[HSEsol] In6PtSr2 (10-10) in P-3m1, 17.1 Å thick film: calculated band gap = 0.00 eV
[sX-LDA] Pb4SSeTe2 (010) in Cm, 11.0 Å thick film: calculated band gap = 0.77 eV
[PBEsol] Pd3Ca2, thin film exposing the (110) face, around 9 Å in thickness: calculated band gap = 0.00 eV
[HSE06] Al4RhPt3 in Im-3m: calculated band gap = 0.00 eV
[HSE06] AgAu8 (110) in I4/mmm, 18.3 Å thick film: calculated band gap = 0.00 eV
[HSE06] MgCdSSe in Pm, (010) surface, 6.2 Å film: calculated band gap = 3.16 eV
[HSE06] K2AgNiBr6 in R-3, (10-10) surface, 4.2 Å film: calculated band gap = 0.33 eV
[HISS] WMo8 in I4/mmm: calculated band gap = 0.00 eV
[PBEsol+DMFT] CaMnF6 in C2/m, (100) surface, 7.8 Å film: calculated band gap = 3.47 eV
[optB88-vdW] PdSe, thin film exposing the (11-20) face, ~11 Å thick, outermost Se replaced by S: calculated band gap = 0.00 eV
[HSE06] Ir5Hf3 in Pbam: calculated band gap = 0.00 eV
[HSE06] CaAg2Sn in Pmmn, (001) surface, 10.6 Å film: calculated band gap = 0.00 eV
[HSE12s] Mg2SrP2O8 (10-11) in P-3, 3.9 Å thick film: calculated band gap = 5.91 eV
[HSE06] Sc2YN in R-3m: calculated band gap = 0.00 eV
[PBEsol] Ag3CuNi4Co4Al4 in Immm: calculated band gap = 0.00 eV
[HSE06] BaCaAu2 in Fm-3m, (110) surface, 8.0 Å film: calculated band gap = 0.00 eV